DFT results

clean W(110) surface versus an a-SiO₂ surface with 4.1 OH groups per nm², initial uptake of (cyclopentadienyl)tris(dimethylamido)hafnium after the inhibitor butyl(dimethylamino)dimethylsilane (100 Pa; a layer with a one-molecule gap in each cell wherever it stays), precursor supplied at 10 Pa
functional: transition-state theory on rev-vdW-DF2//r2SCAN+rVV10 (no better than guessing on published processes)
remark: this method missed its lab check on sticking probabilities; first steps on ideal surfaces, not a film's selectivity; one patch of a glass that a learned potential made; the slab has a lower form; this approach missed its lab check on selectivity; uptake on SiO2 may be too high; uptake on W(110) is rough
log10 of the W(110)/SiO₂ uptake rate ratio at 150 °C: -2.3
log10 of the W(110)/SiO₂ uptake rate ratio at 250 °C: -3.6
log10 of the W(110)/SiO₂ uptake rate ratio at 350 °C: -3.8